First-principles data

crystal & space group & functional & highest phonon frequency [cm-1] & highest longitudinal phonon frequency at gamma [cm-1] & mean phonon frequency [cm-1] & Debye temperature of the mean phonon frequency [K] & widest phonon gap [cm-1] & zero point energy [meV/atom] \\
\hline
Cs2RbMn2F7 & I4/mmm & r2SCAN+U & 464 & 452 & 181 & 348 & 0 & 33.7 \\